monoclinic ZnGaInO$_4$ (P2/m, monoclinic), indium monovacancy next to a hafnium substitutional on indium, Ga and Zn ordered in rows, charge -1, spin 1/2, on the In site with 6 O at a mean 2.19 Å and the In site with 6 O at a mean 2.19 Å, about C1 symmetry, nucleus: In with 6 O at 2.10 to 2.26 Å, 2.23 Å from the atom with the most spin; r2SCAN on HSE06 geometries; e²Qq/h of ¹¹⁵In: 147 MHz; integrated spin magnetization in the atom's Voronoi volume: -0.006 electrons
c-In$_2$O$_3$, zinc substitutional on indium, charge +1, spin 1, on the In site with 6 O at a mean 2.19 Å, about C2 symmetry, nucleus: In with 6 O at 2.14 to 2.21 Å, 2.16 Å from the atom with the most spin, mean of 2 alike; PBEsol on HSE06 geometries (remark: a lower, rearranged state exists); e²Qq/h of ¹¹⁵In: -83.1 MHz; integrated spin magnetization in the atom's Voronoi volume: -0.007 electrons